1. baddeleyite (zirconia), magnesium–germanium defect pair (MgZr–GeZr), charge -1, spin 1/2, about C1 symmetry, nucleus: Mg with 6 O at 2.07 to 2.32 Å, part of the defect, 2.91 Å from the atom with the most spin: hybrid DFT (HSE06) (remark: this charge is never the stable one) ²⁵Mg NQCC 8.43 MHz, EFG asymmetry parameter η 0.46, spin-up minus spin-down electron count in the atom's Voronoi cell 0.002 electrons
2. magnesium oxide, sodium–nitrogen defect pair (NaMg–NO), charge -1, spin 1/2, about C4v symmetry, nucleus: Mg with 5 O at 2.09 to 2.14 Å and 1 N at 2.12 Å, 2.12 Å from the atom with the most spin, mean of 4 alike: hybrid DFT (HSE06) ²⁵Mg NQCC -5.42 MHz, EFG asymmetry parameter η 0.27, spin-up minus spin-down electron count in the atom's Voronoi cell -0.002 electrons, s contribution to the site's PAW-sphere spin magnetisation -0.002 electrons, net p-electron spin within the atom's projector augmented-wave sphere -0.002 electrons
3. ordered Hf0.5Zr0.5O2 in Pc, monoclinic, nitrogen–magnesium defect pair (NO–MgHf), polar orthorhombic phase, Hf and Zr in alternate (001) planes, charge +2, spin 1/2, on the O site with 2 Hf and 1 Zr at a mean 2.11 Å, about C1 symmetry, nucleus: Mg with 6 O at 1.93 to 2.33 Å and 1 N at 2.30 Å, part of the defect, 2.3 Å from the atom with the most spin: hybrid DFT (HSE06) ²⁵Mg NQCC 12.4 MHz, EFG asymmetry parameter η 0.85, spin-up minus spin-down electron count in the atom's Voronoi cell 0.003 electrons, s contribution to the site's PAW-sphere spin magnetisation -0.001 electrons, net p-electron spin within the atom's projector augmented-wave sphere -0.001 electrons, integrated d spin density inside the atomic PAW sphere 0.001 electrons
4. aluminum nitride, zinc–magnesium defect pair (ZnAl–MgAl), charge -1, spin 1/2, about Cs symmetry, nucleus: Mg with 4 N at 2.00 to 2.07 Å, part of the defect, 2.05 Å from the atom with the most spin: r2SCAN on HSE06 geometries ²⁵Mg NQCC 7.49 MHz, spin-up minus spin-down electron count in the atom's Voronoi cell 0.006 electrons
5. 4H-silicon carbide in P63mc, hexagonal, nitrogen–magnesium defect pair (NC–MgSi), 4H polytype, charge 0, spin 1/2, on the hexagonal site of C and the quasi-cubic site of Si, about C1 symmetry, nucleus: Mg with 3 C at 2.06 to 2.18 Å and 1 N at 2.07 Å, part of the defect, 2.18 Å from the atom with the most spin: r2SCAN on HSE06 geometries ²⁵Mg NQCC 12.0 MHz, spin-up minus spin-down electron count in the atom's Voronoi cell 0.050 electrons